Within rev-vdW-DF2, Nb2Pd [Fmmm] ((100) in-plane biaxial strain of -1%) is found to have a density of states within about 0.2 eV of the Fermi energy of 0.698 states/eV per atom, a mean Fermi velocity ⟨v_F⟩ of 5.063 10⁵ m/s, an E(ε) − E(0) of 1.530 meV per atom and a mean in-plane stress σ_∥ (positive = tensile) of -1.459 GPa.
Within r2SCAN, Sc4TiVNi6 [C2/m] (at 15 GPa) is found to have an average volume per atom of 13.4 Å³ per atom.